| Compound | Space group | Theory | Calculated VBM–CBM gap [eV] |
|---|---|---|---|
| InGa2AlAs4 | I-4 | DD-RSH-CAM | 1.44 |